First-principles data

La6SnBi [P4/mmm, no. 123] by DFT-r2SCAN (remark: metallic, and in good metals electrons carry most of the heat) → bulk over shear modulus 1.90, longitudinal sound speed 3.20 km/s, transverse sound speed 1.78 km/s, mean sound speed 1.98 km/s, Debye temperature 185 K, minimum lattice thermal conductivity 0.37 W/(m K)
Y5Pb3 [P63/mcm, no. 193] by DFT-r2SCAN → shear modulus 44.0 GPa, Young's modulus 107 GPa, Poisson ratio 0.21, density 7.52 g/cm³, hydrostatic bulk modulus 61.5 GPa, universal anisotropy index 0.07
Ba2Zn6Si3 [P-62m] by DFT-r2SCAN → interband ε2 (0.5 eV) 6.5, interband ε2 (0.75 eV) 15, interband ε2 (1 eV) 16, interband ε2 (1.25 eV) 16, interband ε2 (1.5 eV) 12, interband ε2 (2 eV) 29
quasi-skutterudite Ce3Ru4Sn13 by DFT-r2SCAN → nearest neighbours (Ru–Sn) 2.66 Å, nearest neighbours (Sn–Sn) 3.02 Å, nearest neighbours (Ce–Sn) 3.41 Å